{"formula": "Ba2MnSi2O7", "sg": "#113", "xc": "r²SCAN+U", "mean Bader basin volume (Ba) [Å³]": 24.6, "mean Bader basin volume (Mn) [Å³]": 12.9, "mean Bader basin volume (Si) [Å³]": 2.9, "mean Bader basin volume (O) [Å³]": 17.0}
{"formula": "C12H9Br3N2Zn", "sg": "#2", "xc": "r²SCAN+rVV10", "mean Bader basin volume (N) [Å³]": 13.8, "mean Bader basin volume (H) [Å³]": 6.1, "mean Bader basin volume (Zn) [Å³]": 12.9, "mean Bader basin volume (C) [Å³]": 10.4, "mean Bader basin volume (Br) [Å³]": 38.6}
{"formula": "YCoIn2", "sg": "#63", "xc": "r2SCAN meta-GGA", "mean Bader basin volume (Y) [Å³]": 17.0, "mean Bader basin volume (Co) [Å³]": 18.1, "mean Bader basin volume (In) [Å³]": 24.7}
{"formula": "NaIF4", "sg": "I4/mcm", "xc": "r2SCAN meta-GGA", "mean Bader basin volume (Na) [Å³]": 9.1, "mean Bader basin volume (I) [Å³]": 21.8, "mean Bader basin volume (F) [Å³]": 15.4}
{"formula": "ZrTaAl", "sg": "#74", "xc": "r2SCAN meta-GGA", "mean Bader basin volume (Zr) [Å³]": 16.8, "mean Bader basin volume (Ta) [Å³]": 23.8, "mean Bader basin volume (Al) [Å³]": 16.9}
{"formula": "Tl3AgS2", "sg": "C2/m", "xc": "r²SCAN+rVV10", "mean Bader basin volume (Tl) [Å³]": 31.1, "mean Bader basin volume (Ag) [Å³]": 20.6, "mean Bader basin volume (S) [Å³]": 24.8}
{"formula": "Sc6MnGa2", "sg": "P-62m", "xc": "r2SCAN meta-GGA", "mean Bader basin volume (Sc) [Å³]": 14.3, "mean Bader basin volume (Mn) [Å³]": 36.2, "mean Bader basin volume (Ga) [Å³]": 34.2}
{"formula": "ordered FeTe0.75Se0.25", "sg": "#1", "xc": "r²SCAN+rVV10", "mean Bader basin volume (Fe) [Å³]": 13.5, "mean Bader basin volume (Te) [Å³]": 35.6, "mean Bader basin volume (Se) [Å³]": 30.8}